Computed values

Formula; Space group; System; Theory; Remark; Result
perovskite cell of 8 BaTiO₃ units with co-substitution of 4 Ba by Bi and 4 Ti by Sc; -; one quasi-random cell, stress-free, space group Cc, pseudocubic axes a ≤ b ≤ c, single domain at 0 K and fixed strain; r²SCAN+rVV10 with PBEsol's Born charges and ε∞; "this method missed its lab check; the cell is polar, so this may be a frozen ferroelectric's response"; "⟨εs⟩ 39.8; static dielectric constant along a 47.6; zero-frequency dielectric constant for E ∥ b 47.6; static dielectric tensor component εcc 24.2"
unsupported (011) nanosheet comprising 8 cationic layers of orthorhombic Pca21-ZrO₂; -; polar axis c, bare; r²SCAN+rVV10; "not checked against measurements; includes the effect of the field from its faces' net charge; it may have no barrier to the lower form; only metastable"; "surface excess energy per unit area relative to the parent crystal, averaged over both sides 1.937 J m⁻²; energy with respect to the bulk monoclinic (P21/c) phase 606.6 meV per cation; excess energy over the most stable geometry identified for the same slab 109 meV per cation"
gas-phase oxygen transfer Rh(hfac)(CO) + N2O → RhO(hfac)(CO) + N2; -; hfac: hexafluoroacetylacetonate; ωB97X-D3(BJ); -; "Rh Hirshfeld charge (first reactant) 0.31 e; bond distance d(N–O) (reactant 2, reacting bond) 1.18 angstrom; Mayer bond order in reactant 2 of the N–O bond involved in the reaction 1.74; q(N) (Hirshfeld, reacting atom of reactant 2) 0.22 e"
amorphous In-Zn oxide (In:Zn = 1:5); -; O atom (neighbours Zn at 1.88 Å (which has 4 O), Zn at 1.98 Å (4 O), Zn at 2.12 Å (4 O), In at 2.30 Å (6 O)), defect-free, quenched sample 3, 1 eV broadening, energy scale calibrated to ZnO's measured peak; LAK with a full core hole on r²SCAN geometries; "not checked against measurements; a learned potential made the glass"; "absolute height of the 1st of 3 peaks in the oxygen K-edge absorption spectrum 0.86 Mb; maximum cross-section σ_max of O K-edge absorption peak 2 of 3 0.78 Mb; O K-edge absorption cross section at the 3rd of 3 peaks 0.50 Mb"
amorphous indium gallium zinc oxide with an atomic ratio of In:Ga:Zn = 2:3:1; -; "O atom (neighbours Zn at 1.91 Å (which has 3 O), In at 2.09 Å (5 O), In at 2.10 Å (6 O); 3.07 Å from the defect) at an O vacancy with one H 3.0 Å away (charge -1; as H on metal; the missing O was bonded to 2 Ga and 1 Zn; the metals nearest to the vacant site are Zn at 1.8 Å, In at 2.0 Å, In at 2.5 Å, Ga at 3.3 Å and Ga at 3.5 Å)"; r²SCAN ΔSCF; "not checked against measurements; a learned potential made the glass; metals trap two of the electrons, and in HSE06 such forms are almost never as stable as charge +1; includes a lasting rearrangement of the glass; without the cell's charged background, about 0.2 eV higher per unit of positive charge"; O 1s binding energy relative to the average for oxygen in the defect-free film -1.11 eV
fluorinated monoclinic HfO2(-111), with 18.3 F per nm², after adding 6.1 HF per nm²; -; one impact of a neutral 25 eV Ar atom, incident along the normal, on a line that passes 1.12 Å from H 2.2 Å below the top and 0.58 Å from O 2.9 Å below the top, slab at 0 K, at the moment of the greatest force on the projectile; r²SCAN; "not checked against measurements; one trajectory, not a mean"; P.E. w.r.t. the resting slab and a non-interacting projectile 7.99 eV
Al-Sc compound Al₃Sc; #221; substitutional potassium on the aluminum site; PBEsol on r²SCAN geometries; not checked against measurements; heat of solution of potassium (references: bulk K and bulk Al) 4.12 eV
oxidation of the Ge-Ge bond of cluster-model germanium, Ge(GeH₃)₃-GeH₃, by H₂O₂ with added HCl in water; -; 3 further explicit waters, etchant at 1 mol/L, its parts already together, one-step oxidation; r²SCAN-D4/SMD//B3LYP-D4; this method missed its lab check; "free energy of the pre-reaction complex with respect to the isolated reactants at 25 °C 24.3 kJ/mol; transition-state Gibbs free energy relative to separated reactants, formation of 2 Ge-O bonds with Ge-Ge and O-O cleavage at 25 °C 93.4 kJ/mol; G(product complex) − G(separated reactants) at 25 °C -321.5 kJ/mol"
InAl₃P₄ (indium aluminum phosphide); #215; nitrogen interstitial, an ordered alloy; DD-RSH-CAM; "a lower state may be missing; this method missed its lab check on levels"; FWHM at 300 K of the luminescence from hole capture by a centre of charge -1 0.46 eV
Hf(NMe2)4 adsorbed on bare rutile GeO2(110); -; coverage 0.93 per nm², reacted: split into HfC6H18N3 (on Ge and O) and C2H6N (on Ge), 1 Hf-N bond opened; ωB97M-V//r²SCAN+rVV10; "not checked against measurements; depends on the slab's thickness; other products may be lower"; energy of reactive adsorption from the gas phase, negative for exothermic adsorption -5.01 eV
amorphous indium gallium zinc oxide with an atomic ratio of In:Ga:Zn = 1:4:1; -; "O atom (bonded to 2 Ga and 1 Zn; 2.94 Å from the defect) at interstitial H (charge +1; as a hydroxyl; nearest metals Ga at 2.3 Å, Ga at 2.6 Å, In at 2.7 Å, Zn at 3.0 Å and Ga at 3.2 Å)"; LAK on r²SCAN geometries; "such values missed their lab check; a learned potential made the glass"; ¹⁷O C_Q 5.82 MHz
amorphous In-Ga oxide (In:Ga = 1:5); -; "Ga atom (neighbours O at 1.93, 1.94, 1.98 and 1.99 Å; H at 1.58 Å; nearest metal Ga at 2.85 Å; 1.58 Å from the defect) at interstitial H (charge -1; as H on metal; nearest metals Ga at 1.6 Å, Ga at 2.1 Å, In at 2.9 Å, Ga at 3.0 Å and Ga at 3.0 Å)"; LAK on r²SCAN geometries; "such values missed their lab check; a learned potential made the glass; usually not the lowest form at this charge"; "⁷¹Ga quadrupole coupling C_Q (eQV_zz/h) 11.7 MHz; asymmetry ηQ of the quadrupole coupling tensor 0.85"
bare Pt(111) surface; -; "C atom (bonded to O and 2 C, and to Pt of the surface; C-O 1.36 Å, C-C 1.49 to 1.53 Å, C-surface Pt 2.11 Å) of intact adsorbed hexafluoroacetylacetone (enol), coverage 0.94 per nm²"; RPBE ΔSCF on r²SCAN+rVV10 geometries; its lab check passed, but had no case like this; C 1s core-level binding energy (CLBE, Fermi-level reference, aligned to one measured peak) 285.52 eV
clean β-Ga₂O₃(010); -; ordered monolayer of the sulfonic acid C6H6O3S (R-SO3H → RSO3* + H*, R = phenyl, H* on a surface anion), 1.46 molecules per nm², 1 per cell; rev-vdW-DF2; "this kind of calculation missed its lab check; such tilts were far too large"; tilt angle of the tails relative to the surface normal 75 deg
V_O near the interface of orthorhombic HfO₂ with its (100) face on amorphous Al₂O₃; -; 3.9 Å into the amorphous Al2O3 from interface 2, at a site bonded to 3 Al, Fermi level at the VBM of orthorhombic HfO2, against O2 molecules; HSE06; "one site in one model; not checked against measurements"; "defect formation energy in charge state +1 2.91 eV; defect formation energy in charge state 0 6.38 eV"
gas-phase dissociative electron attachment e⁻ + P(SiMe3)Cl2 → P(SiMe3)Cl + Cl⁻; -; -; ωB97M-V//ωB97X-D3(BJ); not checked against measurements; thermochemical reaction threshold ΔE(0 K) -0.14 eV
α-cristobalite SiO2(101) with 4.9 single silanols per nm²; -; band of the O-H stretch of OH bonded to Al (one mode per cell) at the reacting site after the step Al-O-H* + HfCl4 → Al-O-HfCl3* + HCl (earlier: AlMe3 monomer binds at O-H and loses Me as CH4, then H2O replaces the grafted group's Me with OH, releasing CH4 (twice)), 1.6 nm² cell; rev-vdW-DF2; the product may have lower forms; average length of the bonds undergoing the stretching vibration 0.967 angstrom
SnF4(001); -; reaction Sn* + PEt3(g) → Sn(PEt3)* at a top Sn atom (originally bonded to 6 F), 1.65 nm² cell; RPBE//r²SCAN+rVV10; "not checked against measurements; a state may be metastable"; ΔE_rxn for the ligand-uptake step -1.58 eV
gas-phase protonolysis TS for SiH₂I₂ + (CH₃)₃CNH₂ → SiH₂INHC(CH₃)₃ + HI; -; singlet path; ωB97X-D3(BJ); -; "forming H–I bond length 1.77 angstrom; H–I Mayer bond order (forming bond) 0.77"
zinc-blende-type ZnO alloyed with Li and Al at cation fractions of 25% and 25%, respectively; -; stress-free, one quasi-random Zn24Li12Al12O48 cell; r²SCAN; not checked against measurements; relative energy (wurtzite phase = 0) 11.0 meV per formula unit
OH⁻-induced rupture of the Si–Si bond in the model silicon cluster SiH₃-SiH₃ in water; -; 2 further explicit waters, etchant at 1 mol/L, associative path; r²SCAN-D4/SMD//B3LYP-D4; this method missed its lab check; "free energy of the pre-reaction complex with respect to the isolated reactants at 25 °C 28.2 kJ/mol; first transition-state free energy referenced to the reactants at infinite separation (silicon–oxygen bond formation, 25 °C) 37.8 kJ/mol; G_rel of the 1st intermediate (adduct, T = 25 °C, referenced to separated reactants) 26.5 kJ/mol; Gibbs energy of the 2nd intermediate with respect to the infinitely separated reactants at 25 °C (bond ruptured, new group attached to the centre) 14.6 kJ/mol; ΔG(TS3, H transfer) vs. separated reactants at 25 °C 8.6 kJ/mol; G(product complex) − G(separated reactants) at 25 °C -78.3 kJ/mol"
amorphous indium gallium zinc oxide with an atomic ratio of In:Ga:Zn = 10:1:1; -; "O atom (bonded to 3 In; to 4 In without the defect; 2.48 Å from the defect) at interstitial H (charge -1; as H on metal; nearest metals In at 1.9 Å, In at 2.1 Å, Ga at 2.3 Å, Ga at 2.6 Å and In at 2.8 Å)"; HSE06 on r²SCAN geometries; "such values missed their lab check; a learned potential made the glass; usually not the lowest form at this charge"; ¹⁷O C_Q 4.84 MHz
gallium zinc oxide (amorphous, 2 Ga per 1 Zn); -; O atom (bonded to 3 Ga at 1.82 to 1.99 Å), defect-free, quenched sample 3; LAK on r²SCAN geometries; "such values missed their lab check; a learned potential made the glass"; ¹⁷O C_Q 5.07 MHz
MgZn₃Se₄ (magnesium zinc selenide); #215; substitutional titanium on the zinc site, an ordered alloy, with the pure elements as reservoirs; HSE06; "a hybrid suits this metal reservoir poorly; not checked against measurements"; "formation energy (EF = Eg/2) -0.47 eV; equilibrium charge state for a mid-gap Fermi level 1 e; charge-state +2 formation energy (EF at the VB maximum) -2.18 eV; charge-state +1 formation energy (EF at the VB maximum) -1.79 eV; charge-state 0 formation energy (EF at the VB maximum) -0.20 eV"
product complex (PC) for IrF₆ + CH₃CH₂OH → Ir(CH₃CH₂O)F₅ + HF (protolysis, gas phase); -; quartet; ωB97X-D3(BJ); -; "entropy change from the isolated reactants at 298 K and 1 bar -121.5 J/(mol K); Hirshfeld charge of the first reactant fragment -0.32 e; summed atomic spin populations Σρ_spin of the reactant 1 fragment 2.39"
the second transition state in the aqueous cleavage of the Si-N bond of Si(NH2)F2-NHSiH3 (a cluster model of silicon nitride) by water (helped by NH3); -; "3 further explicit waters, etchant at 1 mol/L, associative path; at this point: H transfer"; B3LYP-D4/C-PCM; -; "Si–N(leaving group) distance 1.723 angstrom; imaginary frequency (absolute value) 1064 cm⁻¹"
(111) face of germanium with one hydrogen atom chemisorbed on each outermost atom; -; "band of the Mo-Cl stretch of Cl bonded to Mo (mixed with the skeletal bend at Mo bonded to Cl, Ge and two O; one mode per cell) at the reacting site after the step Ge-H* + MoO2Cl2 → Ge-MoO2Cl* + HCl, 1.2 nm² cell"; r²SCAN+rVV10; "not checked against measurements; the product may have lower forms"; IR intensity per cell with the field normal to the surface 16 km/mol
fluorinated anatase TiO2(101), with 5.2 terminal F and 5.2 bridging F per nm², after adsorbing 1.7 HF per nm²; -; reaction HF(g) → HF(surface, split or whole), 1.16 nm² cell; HSE06//r²SCAN+rVV10; "not checked against measurements; a rebuilt layer, which a real surface needn't reach"; "mean energy change of the reaction on going from zero to this coverage -0.47 eV; average ΔE of reaction over the coverage range from 0.9 per nm² to the present coverage -0.88 eV"
Ru-Al compound Ru₂Al₃; #139; substitutional rhenium on the ruthenium site, rich limits set by the pure elements or spontaneous vacancies, ignoring other compounds; r²SCAN; not checked against measurements; "heat of solution of bulk rhenium at the Ru-rich limit 1.85 eV; heat of solution of bulk rhenium at the Al-rich limit -0.07 eV"
splitting of surface-bound NiCl₂ into surface-bound NiCl and Cl on the Ni/Si-terminated (111) face of NiSi already carrying 5.2 CH₃ adsorbates per square nanometer; -; 1.16 nm² cell; harmonic transition-state theory on rev-vdW-DF2; "this method missed its lab check on clean surfaces' barriers; the barrier may be too high, as the path starts above the reactants' lowest state; the layer rearranges into a higher form than its reference, and a lower one may exist"; "300 °C reverse rate constant per site at unit coverages, log10(k/s⁻¹) 5.2; log10 of the probability of reaction per impinging gas molecule at 300 °C, provided the layer does not block it 0.0"
hydroxylated w-ZnO(0001) with a bridging OH coverage of 5.6 nm⁻²; -; "C atom (in CHO; bonded to H and O, and to O of the surface) of reacted HCOOH (split into OH (on Zn) and CHO (on O and Zn)), coverage 0.92 per nm²"; r²SCAN ΔSCF on r²SCAN+rVV10 geometries; "not checked against measurements; the slab has an unscreened polarization field; other products may be lower; less sure, as electrons probably drifted into a level that the hole pulls down"; "C 1s core-level binding energy shift ΔEB referenced to C coordinated by H and 2 O in the free HCOOH molecule -3.88 eV; ΔEFS(C 1s) relative to C bonded to H and 2 O in gaseous HCOOH -2.46 eV"
amorphous indium gallium zinc oxide with an atomic ratio of In:Ga:Zn = 2:1:3; -; O atom (bonded to 2 Ga and 1 Zn at 1.82 to 1.97 Å), defect-free, quenched sample 6; r²SCAN with semicore states; "such values missed their lab check; a learned potential made the glass"; ¹⁷O C_Q 5.31 MHz